PBEsol ΔSCF on r²SCAN+rVV10 geometries gives a surface Ta atom (bonded to 5 N, and to S of the adsorbate; 0.6 Å below the adsorbate-free surface's top heavy atom) beside reacted SF6 (split into F2S (on Ta) and 4 × F (on Ta)) on bare, distorted (100) surface of cubic TaN (coverage = 0.65/nm2) (remark: its lab check passed, but had no case like this; the thin slab distorts; the surface is metastable, as it has a lower form; the slab is probably too thin, so it may be 0.4 eV off; other products may be lower) a Ta 4f7/2 core-level shift with respect to the substrate line of -0.37 eV.